We ran PET-OMat-S (machine-learned potential) on NiAl$_4$Sn (No. 123) and found that its heat of formation is -0.2 eV atom⁻¹.

When VCuNi (P-6m2) is calculated with HSE06, the heat of formation is 0.1 eV atom⁻¹.

We ran N12 on Fr2BaPbF6 (R3) and found that its electron effective mass m* is 0.86 m_0.

When WRu (No. 221) (on the lattice of TiRu) is calculated with PBEsol (remark: doubtful), the maximum local spin moment is 0.372 μ_B.